DFT results

TaTiSi (Fmmm, no. 69)
functional: GGA-PBEsol
phonon-limited resistivity at 300 K: 28.2 μΩ cm

Au$_5$AgAl (P4/mmm, no. 123)
functional: GGA-PBEsol
phonon-limited resistivity at 300 K: 7.0 μΩ cm

Mg$_2$IrCu$_3$ (R$\bar{3}$m, no. 166)
functional: GGA-PBEsol
phonon-limited resistivity at 300 K: 13.3 μΩ cm

MgIrZn$_2$ (I4/mmm, no. 139)
functional: GGA-PBEsol
phonon-limited resistivity at 300 K: 11.8 μΩ cm